Computed values

At the WC level, rhombohedral Pb2CaB6O12 in R-3 shows a theoretical smallest valence-to-conduction band gap at the same k-point of 4.683 eV.
At the DFT-r2SCAN level, tetragonal ordered Hf0.2Zr0.8Zn in P4/mmm ([100] axis strained uniaxially by -1.6%) shows an atomic volume of 18.1 Å³/atom.
At the optB88-vdW level, rhombohedral Ga6AlP6As in R3m (pressure: 2 GPa) shows a theoretical Eg of 1.32 eV.
At the DFT-r2SCAN level, tetragonal ordered InP0.5As0.5 in P-4m2 (remark: without LO-TO splitting) shows a highest optical phonon frequency at Γ of 297 cm-1.
According to HSEsol, triclinic C10H22MnN4O16P4 in P-1 has a maximum spin magnetic moment on a single atom of 4.424 μB.
At the DFT-PBEsol level, orthorhombic Cr5Fe3 in Cmmm shows a total magnetic moment per atom of 0.68 μB per atom.
At the DFT (LDA) level, rhombohedral CdAlSbTe in R3m shows a Hill shear modulus of 22.53 GPa, a modulus of elasticity (Hill average) of 59.26 GPa, a c11 of 85.69 GPa, a c12 of 37.08 GPa and a c13 of 34.27 GPa.
At the RPA@r2SCAN level, AuCd-type MoPt shows an E_f of -0.39 eV/atom.